Calculated properties

[r2SCAN+rVV10] polar o-phase (Pca21) HfO2 (111) film with 3 layers of metal ions and vacuum on both sides, polarization along c, per 45 Å² cell: 4 H2O on each side, 1 H⁺ removed from the positive side and added to the negative side (remark: not checked against measurements): cation interlayer distance d_1,2, counted from the positive polar face = 2.941 angstrom, cation interlayer distance d_2,3, counted from the positive polar face = 2.929 angstrom
[r2SCAN+rVV10] slab model of the tetragonal ZrO2 (110) surface (P42/nmc, free-standing, 6 cation layers), orientation given for a 3.6 × 3.6 × 5.2 Å bulk cell, each surface carrying 1 adsorbed H2O per 26 Å² (remark: not checked against measurements; it may have no barrier to the lower form; sensitive to the arrangement of H; only metastable): d_1,2 (cation layers numbered from the higher-E_vac surface) = 2.571 angstrom, d_2,3 (cation layers numbered from the higher-E_vac surface) = 2.546 angstrom, d_3,4 (cation layers numbered from the higher-E_vac surface) = 2.544 angstrom, d_4,5 (cation layers numbered from the higher-E_vac surface) = 2.563 angstrom, d_5,6 (cation layers numbered from the higher-E_vac surface) = 2.531 angstrom
[r2SCAN+rVV10] slab model of the monoclinic Hf0.5Zr0.5O2 (010) surface (P21/c, free-standing, 3 cation layers), bare, with alternating planes of hafnium and zirconium (remark: not checked against measurements; it may have no barrier to the lower form; only metastable): d_1,2 (cation layers numbered from the higher-E_vac surface) = 2.591 angstrom, d_2,3 (cation layers numbered from the higher-E_vac surface) = 2.640 angstrom